First-principles data

[r²SCAN] amorphous indium gallium zinc oxide with an atomic ratio of In:Ga:Zn = 2:3:1, O atom (bonded to 2 In and 1 Ga; 3.58 Å from the defect) at interstitial H (charge +1; as a hydroxyl; nearest metals Zn at 2.3 Å, Zn at 2.4 Å, Ga at 2.4 Å, Ga at 2.5 Å and In at 3.0 Å) (remark: not checked against measurements; a learned potential made the glass; without the cell's charged background, about 0.2 eV higher per unit of positive charge; with the core hole its sign may differ): O 1s binding energy shift in the initial-state approximation, relative to the O mean in the pristine film = -0.17 eV, O 1s binding energy shift without final-state effects, relative to the same atom in the absence of the defect = 0.14 eV
[r²SCAN] amorphous indium gallium zinc oxide with an atomic ratio of In:Ga:Zn = 1:4:1, O atom (bonded to 1 In and 2 Ga; 3.85 Å from the defect) at an O vacancy holding one H (charge -1; as H on metal; the missing O was bonded to 1 In and 2 Ga; nearest metals In at 1.8 Å, Ga at 1.8 Å, Ga at 2.4 Å, Ga at 3.2 Å and Ga at 3.3 Å) (remark: not checked against measurements; a learned potential made the glass; metals trap two of the electrons, and in HSE06 such forms are almost never as stable as charge +1; without the cell's charged background, about 0.2 eV higher per unit of positive charge; with the core hole its sign may differ): O 1s binding energy shift in the initial-state approximation, relative to the O mean in the pristine film = 0.18 eV, O 1s binding energy shift without final-state effects, relative to the same atom in the absence of the defect = -0.28 eV
[r²SCAN] amorphous ternary oxide containing indium and gallium in a mole ratio of 2 to 1, O atom (bonded to 3 In; 2.70 Å from the defect) at interstitial H (charge -1; as a hydroxyl; nearest metals In at 2.6 Å, In at 2.8 Å, In at 2.8 Å, In at 2.8 Å and Ga at 2.8 Å) (remark: not checked against measurements; a learned potential made the glass; metals trap two of the electrons, and in HSE06 such forms are almost never as stable as charge +1; includes a lasting rearrangement of the glass; without the cell's charged background, about 0.2 eV higher per unit of positive charge; with the core hole its sign may differ): O 1s binding energy shift in the initial-state approximation, relative to the O mean in the pristine film = -0.61 eV, O 1s binding energy shift without final-state effects, relative to the same atom in the absence of the defect = -0.23 eV